| Compound | Case | Functional | Remark | net growth per cycle (GPC) of Ni at 100 °C [atoms/nm²] | net growth per cycle (GPC) of Si at 100 °C [atoms/nm²] | net growth per cycle (GPC) of Ni at 200 °C [atoms/nm²] | net growth per cycle (GPC) of Si at 200 °C [atoms/nm²] |
|---|---|---|---|---|---|---|---|
| thermal ALD of NiSi2 on Si-terminated NiSi2(111) from Ni(CH2CHCH2)2, then Si2H6 | doses: 10 Pa for 2 s then 100 Pa for 10 s, with 5 s purges | a mean-field microkinetic model on r2SCAN+rVV10//rev-vdW-DF2 (worse than guessing on published processes) | this model missed its lab check; growth from the precursor alone may be false; the model has no sink for the precursor's carbon, so any that stays limits growth; saturation is unsure, as dense layers rebuild the surface; self-limited growth, off the film's composition; the amount may depend on the film's assumed reach | 6.2 | 4.2 | 13 | 15 |